First-principles data

Formula & Space group & Functional & Result & observed \\
\hline
AgP2 (silver diphosphide) & P21/c, No. 14 & DFT-r2SCAN & density 4.96 g/cm³; energy above competing phases 0 meV/atom; cohesive energy 3.26 eV/atom & density = 5.01 g/cm³ \\
SnTiPb2O6 & I4mm, No. 107 & DFT-r2SCAN & density 8.64 g/cm³; energy above competing phases 48 meV/atom; cohesive energy 5.11 eV/atom & - \\
Al2TeO6 & P-31m & DFT-r2SCAN & density 5.53 g/cm³; energy above competing phases 90 meV/atom; cohesive energy 5.23 eV/atom & - \\
GaMgCa & Pnma, No. 62 & DFT-r2SCAN & density 3.05 g/cm³; energy above competing phases -12 meV/atom; cohesive energy 2.60 eV/atom; states at Fermi level 0.64 per eV per atom & - \\
Zn2NF (zinc nitride fluoride) & P212121, No. 19 & r²SCAN+rVV10 & density 4.97 g/cm³; energy above competing phases -4 meV/atom; cohesive energy 3.29 eV/atom & - \\
Ru2MgP2 & I4/mmm, No. 139 & DFT-r2SCAN & density 6.48 g/cm³; energy above competing phases -54 meV/atom; cohesive energy 4.94 eV/atom; states at Fermi level 0.38 per eV per atom & - \\
Nb9Ca3Ba5O27 & R3, No. 146 & DFT-r2SCAN & density 5.76 g/cm³; energy above competing phases 47 meV/atom; cohesive energy 6.51 eV/atom; states at Fermi level 0.23 per eV per atom & - \\
SnInPd2Ba & P4/nmm, No. 129 & DFT-r2SCAN & density 7.88 g/cm³; energy above competing phases 4 meV/atom; cohesive energy 3.90 eV/atom; states at Fermi level 0.63 per eV per atom & - \\